{"compound": "zinc-blende boron phosphide", "system": "-2% biaxial strain in the (110) plane", "method": "BLYP", "E_strained − E_unstrained [meV atom⁻¹]": 12.70, "average in-plane stress (σ_xx + σ_yy)/2 (tensile > 0) [GPa]": -8.580}
{"compound": "GaAl3P2Bi2", "space_group": "R3m, #160", "system": "+1.5% biaxial strain in the (0001) plane, other dimensions held", "method": "r2SCAN+SOC", "E_strained − E_unstrained [meV atom⁻¹]": 4.948, "average in-plane stress (σ_xx + σ_yy)/2 (tensile > 0) [GPa]": 1.972}
{"compound": "9R perovskite barium metasilicate", "system": "+2.4% biaxial strain in the (11-20) plane", "method": "rigid-ion Morse (force field)", "E_strained − E_unstrained [meV atom⁻¹]": 12.99, "average in-plane stress (σ_xx + σ_yy)/2 (tensile > 0) [GPa]": 6.800}
{"compound": "AlGaN2", "space_group": "R3m, #160", "system": "+1% uniaxial strain along [11-20], other dimensions held", "method": "PET-OMat-S (machine-learned potential)", "E_strained − E_unstrained [meV atom⁻¹]": 1.300, "tension-positive uniaxial stress [GPa]": 3.619}
{"compound": "Sr4Ba3O7", "space_group": "Immm, #71", "system": "-3.6% uniaxial strain along [001]", "method": "rigid-ion Morse (force field)", "E_strained − E_unstrained [meV atom⁻¹]": 5.635, "tension-positive uniaxial stress [GPa]": -2.671}
{"compound": "Bi2In2Se5", "space_group": "P-3m1, #164", "system": "-1.5% biaxial strain in the (0001) plane", "method": "SevenNet-0+D3(BJ) (machine-learned potential)", "E_strained − E_unstrained [meV atom⁻¹]": 2.027, "average in-plane stress (σ_xx + σ_yy)/2 (tensile > 0) [GPa]": -0.829}
{"compound": "InAl4P4Sb", "space_group": "R3m", "system": "+3% uniaxial strain along [11-20], other dimensions held", "method": "PET-OMat-S (machine-learned potential)", "E_strained − E_unstrained [meV atom⁻¹]": 7.379, "tension-positive uniaxial stress [GPa]": 3.290}
{"compound": "PbZnP2", "space_group": "I-42d, #122", "system": "+3% biaxial strain in the (001) plane", "method": "LDA", "E_strained − E_unstrained [meV atom⁻¹]": 12.73, "average in-plane stress (σ_xx + σ_yy)/2 (tensile > 0) [GPa]": 2.887}
{"compound": "antifluorite potassium telluride", "system": "+1.5% uniaxial strain along [001]", "method": "r2SCAN", "E_strained − E_unstrained [meV atom⁻¹]": 0.570, "tension-positive uniaxial stress [GPa]": 0.283}
{"compound": "NaAgF6", "space_group": "R-3", "system": "+1% uniaxial strain along [1-100]", "method": "SevenNet-l3i5 (machine-learned potential)", "E_strained − E_unstrained [meV atom⁻¹]": 0.022, "tension-positive uniaxial stress [GPa]": 0.066}
{"compound": "BiLiRb2", "space_group": "Cmcm, #63", "system": "+1% biaxial strain in the (001) plane", "method": "vdW-DF-C09", "E_strained − E_unstrained [meV atom⁻¹]": 0.684, "average in-plane stress (σ_xx + σ_yy)/2 (tensile > 0) [GPa]": 0.271}
{"compound": "SnPbSe2", "space_group": "P4/mmm, #123", "system": "+0.8% biaxial strain in the (001) plane", "method": "LDA", "E_strained − E_unstrained [meV atom⁻¹]": 1.534, "average in-plane stress (σ_xx + σ_yy)/2 (tensile > 0) [GPa]": 1.252}